Computed values

Within r2SCAN, a Te-on-As substitution (TeAs) (next to 3 Ga and 1 In) in As2 Ga2 In1 P1 in No. 8 (1 out of 12) is found to have a mean distance from the doped site to its 4 nearest neighbours of 2.749 Å and a change in volume per atom of 2.316 %. A Si-on-Li substitution (SiLi) (4-fold site) in anticotunnite dilithium oxide (1 out of 32) was studied in HSE06 (remark: doubtful: the result may have an error that comes from the set-up or the analysis), where its mean distance from the doped site to its 4 nearest neighbours equals 2.140 Å. Within r2SCAN, a Br-on-Cu substitution (BrCu) in CuBC4N4 (copper(I) tetracyanoborate) in No. 215 (1 out of 4) is found to have a mean distance from the doped site to its 4 nearest neighbours of 2.541 Å and a change in volume per atom of 5.586 %. A Zr-on-vanadium substitution (Zr(V)) (site 2 of 2) in O11 Sr1 Ta2 V2 in No. 8 (1 out of 4) was studied in HSE06, where its mean distance from the doped site to its 4 nearest neighbours equals 1.982 Å and its change in volume per atom equals 1.813 %. Within r2SCAN, a Ge-on-C substitution (GeC) (site 4 of 8) in C8 Mo1 Si3 Ta4 in No. 156 (1 out of 24) is found to have a mean distance from the doped site to its 4 nearest neighbours of 2.775 Å and a change in volume per atom of 1.248 %. A N-on-O substitution (NO) (site 4 of 4) in ScTaO4 (scandium orthotantalate) in No. 4 (6.25% N-doped) was studied in r2SCAN (remark: doubtful: the result may have an error that comes from the set-up or the analysis), where its mean distance from the doped site to its 4 nearest neighbours equals 2.205 Å. Sb substituting for Cd in CdHg2Se3 in Cc (25% Sb) was studied in r2SCAN, where its mean distance from the doped site to its 4 nearest neighbours equals 2.765 Å and its change in volume per atom equals -0.504 %. Within HSE06, a Hf-on-Hg substitution (HfHg) in wurtzite-stannite Cu2HgSiS4 (1 out of 4) is found to have a mean distance from the doped site to its 4 nearest neighbours of 2.488 Å and a change in volume per atom of 0.833 %. A Bi-on-Ag substitution (BiAg) in chalcopyrite AGS in No. 122 (25% Bi-doped) was studied in r2SCAN (remark: doubtful: the cells may differ in a second way, such as a distortion that only some of them made, so their differences needn't come from the stated change), where its mean distance from the doped site to its 4 nearest neighbours equals 2.927 Å. Within rVV10, C substituting for S (4-fold site) in Bi2OS2 in P4/nmm (12.5% C) (remark: doubtful: the k-mesh, or the interpolation on it, may be too coarse) is found to have a mean distance from the doped site to its 4 nearest neighbours of 2.824 Å. Within r2SCAN, an As-on-Se substitution (AsSe) (site 1 of 3) in Se5 Sn5 Te1 in No. 2 (1 out of 15) is found to have a mean distance from the doped site to its 4 nearest neighbours of 2.856 Å. Within r2SCAN, a Ni-on-Zn substitution (NiZn) (site 3 of 5) in Ca2 In1 Zn7 in No. 115 (14.3% Ni-doped) is found to have a mean distance from the doped site to its 4 nearest neighbours of 2.595 Å and a change in volume per atom of -3.776 %. Li substituting for In (site 1 of 2) in gamma-InSe in R3m (25% Li) was studied in rVV10, where its mean distance from the doped site to its 4 nearest neighbours equals 2.565 Å and its change in volume per atom equals -10.68 %. A Na-on-Si substitution (NaSi) in low quartz (silicon(IV) oxide) (1 out of 9) was studied in HSE06, where its mean distance from the doped site to its 4 nearest neighbours equals 2.239 Å and its change in volume per atom equals 4.650 %. Within r2SCAN, Pb substituting for Ga in CuGaO2 in Pna21 (1 in 8) is found to have a mean distance from the doped site to its 4 nearest neighbours of 2.617 Å and a change in volume per atom of 4.357 %. Within r2SCAN, a Ga-on-Si substitution (GaSi) (site 3 of 6) in C1 Ge1 Si3 in No. 160 (1 out of 18) (remark: doubtful) is found to have a mean distance from the doped site to its 4 nearest neighbours of 2.311 Å. Within r2SCAN, a Cu-on-Cd substitution (CuCd) (site 2 of 2) in As3 Ba2 Cd2 in No. 12 (1 out of 12) (remark: doubtful: a label or description may not fit the structure that was computed) is found to have a mean distance from the doped site to its 4 nearest neighbours of 2.597 Å. An As-on-P substitution (AsP) in Eu1 Li1 P1 Se4 in No. 40 (25% As-doped) was studied in PBEsol (remark: doubtful: the run may have ended in a false, metastable or unconverged electronic or spin state), where its mean distance from the doped site to its 4 nearest neighbours equals 2.403 Å. Li substituting for Ge (site 2 of 2) in 4H-Ge in P63/mmc (3.12% Li) was studied in r2SCAN (remark: doubtful: the k-mesh, or the interpolation on it, may be too coarse), where its mean distance from the doped site to its 4 nearest neighbours equals 2.451 Å. A Bi-on-Si substitution (BiSi) in orthorhombic silicon(IV) selenide (1 out of 16) was studied in r2SCAN+D3(BJ), where its mean distance from the doped site to its 4 nearest neighbours equals 2.813 Å and its change in volume per atom equals 2.489 %. Within r2SCAN, Mo substituting for Ga (4-fold site) in alpha-Ga4GeO8 in C2/m (12.5% Mo) (remark: doubtful: the cells may differ in a second way, such as a distortion that only some of them made, so their differences needn't come from the stated change) is found to have a mean distance from the doped site to its 4 nearest neighbours of 2.040 Å. A Ni-on-Zn substitution (NiZn) (site 2 of 3) in 6H-zinc(II) sulfide (1 out of 18) was studied in r2SCAN (remark: doubtful: the run may have ended in a false, metastable or unconverged electronic or spin state), where its mean distance from the doped site to its 4 nearest neighbours equals 2.274 Å. A Pb-on-Sb substitution (PbSb) (4-fold site) in Br2 O5 Sb4 in No. 14 (12.5% Pb-doped) was studied in r2SCAN, where its mean distance from the doped site to its 4 nearest neighbours equals 2.630 Å and its change in volume per atom equals 0.857 %. Pd substituting for Cu in AgCu2PS4 in Pmn21 (12.5% Pd) was studied in r2SCAN (remark: doubtful: the cells may differ in a second way, such as a distortion that only some of them made, so their differences needn't come from the stated change), where its mean distance from the doped site to its 4 nearest neighbours equals 2.395 Å. Within r2SCAN, a N-on-O substitution (NO) in Ac1 H1 O1 in No. 166 (1 out of 8) (remark: doubtful: the run may have ended in a false, metastable or unconverged electronic or spin state) is found to have a mean distance from the doped site to its 4 nearest neighbours of 2.535 Å. Ga substituting for Hg (next to 3 S and 1 Te) in Cd2Hg2S3Te in Pm (1 in 8) was studied in r2SCAN (remark: doubtful: two programs disagree under PBEsol), where its mean distance from the doped site to its 4 nearest neighbours equals 2.413 Å. Within r2SCAN, a Sn-on-Sb substitution (SnSb) (site 4 of 4) in Al2 Ga5 Sb7 in No. 119 (7.14% Sn-doped) (remark: doubtful: the k-mesh, or the interpolation on it, may be too coarse) is found to have a mean distance from the doped site to its 4 nearest neighbours of 2.645 Å. A Sb-on-P substitution (SbP) in Fe2P2O7 (iron(II) diphosphate) in No. 12 (1 out of 6) was studied in r2SCAN, where its mean distance from the doped site to its 4 nearest neighbours equals 1.885 Å. A Rh-on-Cu substitution (RhCu) in CuInTe2 (copper indium ditelluride) in No. 122 (1 out of 8) was studied in r2SCAN, where its mean distance from the doped site to its 4 nearest neighbours equals 2.563 Å and its change in volume per atom equals 0.092 %. An In-on-Se substitution (InSe) (4-fold site) in Bi2 O10 Se3 in No. 15 (1 out of 6) was studied in r2SCAN, where its mean distance from the doped site to its 4 nearest neighbours equals 2.154 Å and its change in volume per atom equals 1.975 %. Within PBEsol, a Sb-on-Mn substitution (SbMn) in As1 Cs1 Mn1 in No. 129 (1 out of 8) is found to have a mean distance from the doped site to its 4 nearest neighbours of 2.776 Å. A Cl-on-C substitution (ClC) (site 3 of 4) in 8H-carborundum in No. 186 (3.12% Cl-doped) was studied in r2SCAN (remark: doubtful: the cell, or its vacuum, may be too small for this result), where its mean distance from the doped site to its 4 nearest neighbours equals 2.357 Å and its change in volume per atom equals 1.896 %.